Task: estimate the r2SCAN+D4 result for Y3C2 (P-3m1, trigonal).
Answer: formation energy per atom -0.43 eV atom⁻¹

Task: estimate the optB86b-vdW result for Y2Te3 (P42/mmc).
Answer: formation energy per atom -1.40 eV atom⁻¹

Task: estimate the r2SCAN result for LaSmTa2O8 (P2, monoclinic).
Answer: formation energy per atom -3.52 eV atom⁻¹

Task: estimate the r2SCAN result for Ag3PO4 (P-43n).
Answer: formation energy per atom -1.22 eV atom⁻¹
Experimentally, it has a formation enthalpy of -990 kJ/mol (cubic, 298 K).

Q: What does r2SCAN give for CaIr4Sn2Sb10 (P1)?
A: The formation energy per atom is -0.46 eV atom⁻¹.

Task: estimate the r2SCAN result for Fe2Ga3N5 (Cmc21, orthorhombic).
Answer: formation energy per atom -0.39 eV atom⁻¹

Q: What does r2SCAN+rVV10 give for NaSnN (P63mc)?
A: The formation energy per atom is -0.21 eV atom⁻¹.

Task: estimate the HSE06+D3 result for WMo3Se2S6 (P-6m2, hexagonal).
Answer: formation energy per atom -0.88 eV atom⁻¹

Task: estimate the r2SCAN result for ZrTi4InGaC3 (R3m, rhombohedral).
Answer: formation energy per atom -0.85 eV atom⁻¹

Task: estimate the r2SCAN result for Te7Se2 (P2/c, monoclinic).
Answer: formation energy per atom 0.03 eV atom⁻¹

Q: What does r2SCAN give for CuZn3Ga2 (P4/mmm, tetragonal)?
A: The formation energy per atom is 0.05 eV atom⁻¹.

Q: What does HSE06 give for Be2Si3CN4 (Cmc21, orthorhombic)?
A: The formation energy per atom is -1.07 eV atom⁻¹.

Task: estimate the HSE06 result for CaNb2O4 (Pbcm, orthorhombic).
Answer: formation energy per atom -2.77 eV atom⁻¹

Task: estimate the r2SCAN+rVV10 result for KBiTeSe (R3m).
Answer: formation energy per atom -0.82 eV atom⁻¹

Task: estimate the r2SCAN result for Sc3ZrSe4 (Pm-3m, cubic).
Answer: formation energy per atom -1.64 eV atom⁻¹

Task: estimate the r2SCAN result for Cs4BaSr3As4O12 (P3, trigonal).
Answer: formation energy per atom -2.20 eV atom⁻¹

Task: estimate the r2SCAN+rVV10 result for GeI2Br2 (F-43m).
Answer: formation energy per atom -0.44 eV atom⁻¹

Q: What does r2SCAN give for Ba6Ga2N6HI (Pm)?
A: The formation energy per atom is -0.84 eV atom⁻¹.

Q: What does r2SCAN give for BaBi3O4SeI (P4/nmm)?
A: The formation energy per atom is -1.50 eV atom⁻¹.

Q: What does r2SCAN+U give for Cu3TiO4 (P2/m, monoclinic)?
A: The formation energy per atom is -1.62 eV atom⁻¹.

Task: estimate the r2SCAN+rVV10 result for Cu2HgSiTe2Se2 (C2, monoclinic).
Answer: formation energy per atom -0.22 eV atom⁻¹

Q: What does r2SCAN give for Ge4SiO4Se6 (I-4)?
A: The formation energy per atom is -1.10 eV atom⁻¹.

Task: estimate the r2SCAN result for YMgAgPo3 (R3m, rhombohedral).
Answer: formation energy per atom -0.79 eV atom⁻¹

Q: What does HSE06 give for GeO2 (C2/m, monoclinic)?
A: The formation energy per atom is -1.67 eV atom⁻¹.
In the lab, GeO2 (phase not stated) shows a formation enthalpy of -580 kJ/mol (298 K).